DFT results

Formula & Symmetry & System & Method & Remark & Result \\
\hline
NiPd$_2$CuSn$_4$ & #12 & under uniaxial strain of -1.2% in the [001] direction & r²SCAN & - & first-shell Pd bond distance (max.) 2.740 angstrom; mean transverse normal strain 0.483 % \\
LaRuC$_2$ & #76 & - & BLYP & - & N(E) within ~0.4 eV of E$_F$ 0.546 states/eV per atom \\
tetragonal palladium monosulfide & - & [100] axis strained by +2.4%, remaining dimensions unchanged & HSE06 & - & mean nearest-neighbor separation 2.339 angstrom; d$_{min}$(Pd–first shell) 2.323 angstrom; first-shell Pd bond distance (max.) 2.381 angstrom \\
LiAcFeH$_6$ & #156 & - & mBEEF & doubtful & hole effective mass (harmonic mean over directions) 8.321 m₀ \\
Ag$_3$TeF$_8$ & #21 & - & SevenNet-0 (machine-learned potential) & - & cell volume per atom 19.7 Å^3/atom \\
MoCo$_3$Si$_4$ & #146 & +1% isotropic strain within the (0001) plane & r²SCAN & - & cell volume per atom 11.9 Å^3/atom \\
La2TiZnSb2O2 & P-4m2 & - & r²SCAN & - & theoretical band gap 0.00 eV \\
W$_2$B$_3$ & #63 & in the unit cell of Cr$_2$B$_3$ & LDA+SOC & - & theoretical band gap 0.00 eV \\
C$_5$H$_6$N$_2$O$_4$ & #2 & - & HSE06+D3 & - & lattice constant a 3.664 angstrom; b 9.766 angstrom; c 10.14 angstrom; density 1.630 g/cm³; mean nearest-neighbor separation 1.105 angstrom; d$_{min}$(O–first shell) 0.989 angstrom \\
In2GaAlN4 & Imm2 & +1% biaxial strain in the (001) plane & HSE06 & - & theoretical band gap 1.40 eV \\
Zn7S5SeTe & R3m & +1.5% uniaxial strain along [0001], other dimensions held & HSE06 & - & mean nearest-neighbor separation 2.394 angstrom; d$_{min}$(S–first shell) 2.353 angstrom; first-shell S bond distance (max.) 2.397 angstrom \\
C$_{10}$H$_{12}$N$_2$ & #9 & - & rVV10 & - & theoretical band gap 2.64 eV \\
AlSeF & P-1 & - & PET-MAD-S 1.6+D3(BJ) (machine-learned potential) & - & Voigt–Reuss–Hill shear modulus 17.77 GPa; polycrystalline Young's modulus (Hill) 44.51 GPa; VRH Poisson's ratio 0.253 \\
Ge$_2$TiTe$_4$ & #12 & - & HSE06 & doubtful: it includes the strain energy of another functional's geometry & enthalpy of formation -0.28 eV per atom \\
RbAuC$_2$ & #131 & - & r²SCAN & - & cell volume per atom 26.7 Å^3/atom \\
TaRuCoPt & Pmmm & - & SevenNet-0 (machine-learned potential) & - & bulk elastic modulus 252 GPa \\